Task: estimate the r2SCAN+rVV10 result for Cl on S's site with added H near the interface of amorphous HfO2 on monolayer MoS2 (at a depth of 1.3 Å in single-layer MoS2 from interface 1) (remark: one site in one model; includes a wider rearrangement of the stack; a broken-symmetry spin state; its depth differs with its charge; not checked against measurements).
Answer: binding energy (positive if bound) relative to interstitial H 0.2 Å into the amorphous HfO2 (Fermi level at the CBM of monolayer MoS2) -0.58 eV